Calculated properties

a-Ta₂O₅, reaction Ta-O + H2O → Ta-OH + H-O of one molecule with one Ta-O bond, one representative bond, d(Ta–O) = 2.07 Å, forming ∠Ta–O–Ta = 106° and 106°, attacked Ta bound to 6 O, leaving O to 3 Ta by r2SCAN on r2SCAN+rVV10 geometries (remark: barely checked against measurements; a learned potential made the glass; other bonds change too; probably about 0.2 eV too low, to judge by coupled cluster on molecules; the search is unsure in glasses with a metal; the attacked bond doesn't fully break) → ETS (vs. free gas + empty glass) 1.31 eV, activation energy relative to the molecule's lowest-energy state next to the bond 0.94 eV
C6* (chain) → 2 CCC* on Ir(111), chain-C6: a chain of bare carbon atoms by harmonic transition-state theory on optB88-vdW//rev-vdW-DF2 (remark: the same calculation in rev-vdW-DF2 missed its lab check on barriers) → log10 kf(200 °C) in s⁻¹ -11.6, log10 kf(300 °C) in s⁻¹ -7.4, log10 kf(400 °C) in s⁻¹ -4.3, log10(k_rev/s⁻¹) at 300 °C, per site at unit coverages 1.4